Computed values

* TiRu4Al3 (I4/mmm): optB88-vdW density of states N(E) averaged over approximately E_F ± 0.4 eV 0.672 states/eV per atom
* Sc3Cu4Si4 (C2/m): HSE06 density of states N(E) averaged over approximately E_F ± 0.4 eV 0.179 states/eV per atom
* Y2Pt2Sn (P4/mbm): TM density of states N(E) averaged over approximately E_F ± 0.4 eV 0.531 states/eV per atom
* La4GeTe3 (Cmmm), As_Ge, 1 in 4: rMS-RPBEl density of states N(E) averaged over approximately E_F ± 0.4 eV 0.469 states/eV per atom
* FeRhS4 (P2_1/c), neutral S_Rh, 24-atom cell: r2SCAN density of states N(E) averaged over approximately E_F ± 0.4 eV 0.617 states/eV per atom
* WPt2Cu (Cmmm): optPBE-vdW density of states N(E) averaged over approximately E_F ± 0.4 eV 0.530 states/eV per atom
* BaCo2Ga9 (P6/mmm), neutral N interstitial, 24-atom cell: HISS density of states N(E) averaged over approximately E_F ± 0.4 eV 0.192 states/eV per atom
* Mg2Ni3In3 (P6_3/mcm), Ge_In, 1 in 12: r2SCAN density of states N(E) averaged over approximately E_F ± 0.4 eV 0.362 states/eV per atom